Simulation summary

| crystal | symmetry | theory | result |
|---|---|---|---|
| lanthanum nickel copper antimonide La₂NiCu₃Sb₄ | P-4m2, #115 | r2SCAN | Cu–Sb nearest-neighbor distance 2.52 angstrom; Ni–Sb nearest-neighbor distance 2.62 angstrom; La–Ni nearest-neighbor distance 3.31 angstrom |
| barium neodymium cobalt oxide Ba₂Nd₂Co₄O₁₁ | P2/m, #10 | r2SCAN+U | G-modulus 76.5 GPa; Young's modulus E 195 GPa; Poisson's ratio (μ) 0.28; mass per unit volume 6.81 g/cc; bulk modulus 144 GPa; AU 0.13 |
| barium zirconium sulfide Ba₃Zr₂S₆ | R-3c, #167 | r2SCAN+rVV10 | ε1 at 633 nm 4.9; imaginary part of the dielectric function at 633 nm 0.58 |
| BaV(PO4)2 | P-1 | HSE06 | calculated electronic band gap 2.65 eV |
| Ca3Cu6As5 | Pmmn | r2SCAN | Cu–As nearest-neighbor distance 2.41 angstrom; Cu–Cu nearest-neighbor distance 2.49 angstrom; Ca–As nearest-neighbor distance 3.02 angstrom |
| Ca₃MgZn₄ intermetallic | P4/mmm, #123 | r2SCAN | interband ε2 at 0.5 eV 88; interband ε2 at 0.75 eV 30; interband ε2 at 1 eV 14; interband ε2 at 1.25 eV 9.2; interband ε2 at 1.5 eV 7.3; interband ε2 at 2 eV 9.7 |
| Ti₃VMo intermetallic | C2/m, #12 | r2SCAN | plasma frequency 2.32 eV; square root of the mean-square Fermi velocity 1.72 ×10⁵ m/s; electrical resistivity times electron MFP 17.7 ×10⁻¹⁶ Ω m²; ħω_p,min 2.10 eV; maximum plasma energy ħω_p 2.47 eV; ρ × λ (best axis) 16.2 ×10⁻¹⁶ Ω m² |
| NaAg2SnF8 | P2/m | HSE06 | calculated electronic band gap 1.19 eV |